threefold vacancy beside Ge in ZrO2 at Δμ(O) = −3.9 eV by HSE06 → optical trap depth of the first electron 3.64 eV, U value of the defect -0.556 eV, binding energy Eb 0.580 eV
O3c vacancy with one Ti neighbor in HfO2 under Δμ(O) = −3 eV by VASP (PBEsol, Makov-Payne) → optical trap depth of the first electron 2.40 eV, binding energy Eb 0.485 eV